First-principles data

[r²SCAN] Mo2P3 (P-6m2, no. 187): average DOS within approximately ±0.4 eV of the Fermi level = 0.201 states/eV per atom
[TM] Y7Sc7TeSe13 (R3): average DOS within approximately ±0.4 eV of the Fermi level = 0.561 states/eV per atom
[LDA] TiWRu3CoNi2 (P-4m2): average DOS within approximately ±0.4 eV of the Fermi level = 0.943 states/eV per atom
[r²SCAN] Cs2KTiF6 (Fm-3m), neutral Cu interstitial, 30-atom cell: average DOS within approximately ±0.4 eV of the Fermi level = 0.149 states/eV per atom, degree of spin polarisation around EF = 92.37 %, total spin moment per cell = 2 μ_B, highest spin moment of any atom = 0.809 μ_B